Computed values

| Crystal | Space group | System | Theory | Remark | Result |
|---|---|---|---|---|---|
| Sn$_6$C$_5$Ge | P3m1, trigonal | - | r²SCAN+rVV10 | - | DOS within ~0.4 eV of E$_F$ 0.157 states/eV per atom |
| Mo$_3$AlC$_2$ MAX phase | - | biaxially strained by -2.4% in the (0001) plane | DFT-r2SCAN | - | DOS within ~0.4 eV of E$_F$ 0.749 states/eV per atom; average in-plane stress (σ$_{xx}$ + σ$_{yy}$)/2 (tensile > 0) -8.915 GPa |
| Zr$_2$Ta | P3m1, trigonal | - | DFT-PBEsol | - | DOS within ~0.4 eV of E$_F$ 1.478 states/eV per atom |
| MoReTe$_4$ | C2/m, monoclinic | uniaxially strained by +2.4% along [010], zero transverse strain | rev-vdW-DF2 | - | DOS within ~0.4 eV of E$_F$ 0.426 states/eV per atom; applied uniaxial stress (σ > 0 for tension) 2.368 GPa |
| Ti3WSi8 | Cm | - | DFT-PBE | - | DOS within ~0.4 eV of E$_F$ 0.419 states/eV per atom |
| spinel trinickel tetrasulfide | - | - | DFT-r2SCAN | - | DOS within ~0.4 eV of E$_F$ 0.530 states/eV per atom |
| Al$_3$O$_4$ | Imma, orthorhombic | - | DFT-PBE | - | DOS within ~0.4 eV of E$_F$ 0.173 states/eV per atom |
| TaNbN$_2$ | Amm2, orthorhombic | [100] axis strained uniaxially by -0.5% | DFT-r2SCAN | - | DOS within ~0.4 eV of E$_F$ 0.160 states/eV per atom; energy difference ΔE with respect to the unstrained lattice 0.571 meV/atom; applied uniaxial stress (σ > 0 for tension) -3.109 GPa |
| TaNbB$_2$ | Pm, monoclinic | - | PW91 | - | DOS within ~0.4 eV of E$_F$ 0.218 states/eV per atom |
| Zr$_2$CN | R$\bar{3}$m, rhombohedral | - | LAK | - | DOS within ~0.4 eV of E$_F$ 0.236 states/eV per atom |
| Si$_7$C$_4$Ge$_3$ | Cm, monoclinic | [001] axis strained uniaxially by -1.5% | PBE+D3 | - | DOS within ~0.4 eV of E$_F$ 0.120 states/eV per atom; energy difference ΔE with respect to the unstrained lattice 1.544 meV/atom; applied uniaxial stress (σ > 0 for tension) -2.215 GPa |
| MgCu$_2$O$_3$ | P4mm, tetragonal | - | r²SCAN+rVV10 | doubtful | DOS within ~0.4 eV of E$_F$ 0.292 states/eV per atom |
| Zr3CN2 | C2/m | - | WC | - | DOS within ~0.4 eV of E$_F$ 0.289 states/eV per atom |
| La$_5$Si$_3$ | P6$_3$/mcm, hexagonal | using the La$_5$Ge$_3$ cell parameters | DFT-PBEsol | - | DOS within ~0.4 eV of E$_F$ 1.067 states/eV per atom |
| Nb$_2$CN | C2/m, monoclinic | biaxially strained by -4.5% in the (001) plane | DFT-PBE | - | DOS within ~0.4 eV of E$_F$ 0.406 states/eV per atom; energy difference ΔE with respect to the unstrained lattice 94.90 meV/atom; average in-plane stress (σ$_{xx}$ + σ$_{yy}$)/2 (tensile > 0) -33.05 GPa |
| Si$_8$C$_5$Ge$_3$ | Pm, monoclinic | pressurized to 10 GPa | GFN1-xTB (tight binding) | - | DOS within ~0.4 eV of E$_F$ 0.167 states/eV per atom |
| PdNi$_7$Ge$_4$Si$_4$ | Pm, monoclinic | biaxially strained by +1.5% in the (001) plane | DFT-PBE | - | DOS within ~0.4 eV of E$_F$ 0.338 states/eV per atom; energy difference ΔE with respect to the unstrained lattice 3.290 meV/atom; average in-plane stress (σ$_{xx}$ + σ$_{yy}$)/2 (tensile > 0) 2.495 GPa |
| FeZn13 | C2/m | +1.5% biaxial strain in the (001) plane, other dimensions held | DFT-PBEsol | - | DOS within ~0.4 eV of E$_F$ 0.306 states/eV per atom; average in-plane stress (σ$_{xx}$ + σ$_{yy}$)/2 (tensile > 0) 3.302 GPa |
| ZrSi$_7$C$_4$Ge$_4$ | P3m1, trigonal | - | DFT-PBEsol | - | DOS within ~0.4 eV of E$_F$ 0.343 states/eV per atom |
| GeC$_{11}$ | P$\bar{6}$m2, hexagonal | - | r²SCAN+rVV10 | - | DOS within ~0.4 eV of E$_F$ 0.037 states/eV per atom |
| TiVO4 | Pmn21 | +0.5% biaxial strain in the (001) plane | DFT-PBEsol | - | DOS within ~0.4 eV of E$_F$ 0.352 states/eV per atom; spin polarisation in the vicinity of the Fermi level 87.23 %; largest local magnetic moment (spin contribution) 0.767 μ_B; energy difference ΔE with respect to the unstrained lattice 0.469 meV/atom; average in-plane stress (σ$_{xx}$ + σ$_{yy}$)/2 (tensile > 0) 1.618 GPa |
| InAuO | Cmme, orthorhombic | - | PBEsol+U | - | DOS within ~0.4 eV of E$_F$ 0.137 states/eV per atom |
| Nb$_3$Si | I$\bar{4}$, tetragonal | biaxially strained by -0.75% in the (001) plane | DFT-PBE | - | DOS within ~0.4 eV of E$_F$ 0.815 states/eV per atom; energy difference ΔE with respect to the unstrained lattice 2.030 meV/atom; average in-plane stress (σ$_{xx}$ + σ$_{yy}$)/2 (tensile > 0) -2.183 GPa |
| MoReCo$_2$P$_2$ | Pmn2$_1$, orthorhombic | - | DFT-PBE | - | DOS within ~0.4 eV of E$_F$ 0.741 states/eV per atom |
| fcc elemental tin | - | - | DFT-PBE | - | DOS within ~0.4 eV of E$_F$ 0.545 states/eV per atom; relative energy ΔE (β-Sn structure = 0) 21.62 meV/atom |
| Sn$_4$Pb$_4$C$_5$Ge$_3$ | P3m1, trigonal | - | DFT-r2SCAN | - | DOS within ~0.4 eV of E$_F$ 0.285 states/eV per atom |
| WMoN$_2$ | Cm, monoclinic | - | DFT-PBE | - | DOS within ~0.4 eV of E$_F$ 0.396 states/eV per atom |
| ZrVTa$_2$Ti$_2$C$_6$ | P3m1, trigonal | biaxially strained by -2% in the (0001) plane | DFT-PBE | - | DOS within ~0.4 eV of E$_F$ 0.304 states/eV per atom |
| GeScGa$_3$Te$_7$ | P3m1, trigonal | - | rVV10 | - | DOS within ~0.4 eV of E$_F$ 0.450 states/eV per atom |
| Ag5InSbO6 | P312 | - | DFT-PBEsol | - | DOS within ~0.4 eV of E$_F$ 0.137 states/eV per atom |
| Pd$_4$GeSi | Pmmn, orthorhombic | - | DFT-r2SCAN | - | DOS within ~0.4 eV of E$_F$ 0.423 states/eV per atom |
| LaAl$_2$P | P6$_2$22, hexagonal | - | DFT-r2SCAN | - | DOS within ~0.4 eV of E$_F$ 0.544 states/eV per atom |